Calculated properties

The reaction [C3H8Si]H* + RuO4 → [C3H8Si]ORuO2(OH)* at a full inhibitor layer of (dimethylamino)trimethylsilane (bound by SiMe3(NMe2) + H* → SiC3H9* + C2H7N; 0.7 per nm²) on amorphous SiO2 with a methylated surface, used as a model of SiOCH, having 2.8 Si-CH3 and 1.4 OH per square nanometer (cell footprint 1.45 nm², gas pressure set to 10 Pa) was studied in transition-state theory on HSE06-D3(BJ)//r²SCAN+rVV10 (remark: not checked against measurements; an unconfirmed saddle; one patch of a glass that a learned potential made; the product can fall back, so it assumes a further step that takes 1 s; the slab may have a lower form; with estimated vibrations), where its log10 of the net rate per site in s⁻¹, ignoring competing reactions (150 °C) equals -7.2, its log10 of the net rate per site in s⁻¹, ignoring competing reactions (250 °C) equals -5.8 and its log10 of the net rate per site in s⁻¹, ignoring competing reactions (350 °C) equals -4.8.